DFT results

Ir7Hg in Fm-3m / LDA (remark: doubtful) / density of states within about 0.2 eV of the Fermi energy: 1.060 states/eV per atom
HfAlGe in Cmcm / LDA (VWN) / density of states within about 0.2 eV of the Fermi energy: 0.432 states/eV per atom
Mg3Cu4Ga in I4/mmm / r2SCAN / density of states within about 0.2 eV of the Fermi energy: 0.211 states/eV per atom
Pb3Hg2Te5 in R-3m / r2SCAN / density of states within about 0.2 eV of the Fermi energy: 0.198 states/eV per atom
Cd4ZnSe5 in R-3m / r2SCAN / density of states within about 0.2 eV of the Fermi energy: 0.208 states/eV per atom
CrRu5Si4 in P4/mmm / optB88-vdW (remark: not the ground state) / density of states within about 0.2 eV of the Fermi energy: 0.406 states/eV per atom / largest single-site spin moment (m_max): 2.063 Bohr magnetons
Ga4SbBi3 in R3m, +2.25% shear strain between [1-100] and [0001] / r2SCAN / density of states within about 0.2 eV of the Fermi energy: 0.050 states/eV per atom / E(ε) − E(0): 1.148 meV per atom / shear stress τ: 0.529 GPa
Pd4Ag in R-3m, -1% uniaxial strain along [11-20] / r2SCAN (remark: doubtful: the average over energy may be far from the value at the Fermi level itself, and can even change the other way) / density of states within about 0.2 eV of the Fermi energy: 1.526 states/eV per atom